crystal, system, method, remark, effective correlation energy U [eV]
interstitial O in amorphous InGaZnO4, "at a site where it rests at charge 0 as a peroxide ion, with O bonded to Ga at 1.88 Å, Zn at 1.98 Å, and O bonded to Zn at 2.02 Å, In at 2.45 Å", HSE06 (relaxed in HSE06), "a learned potential made the glass; not checked against measurements, and a related check on crystals missed; one site in one model; includes a lasting rearrangement of the glass", -0.53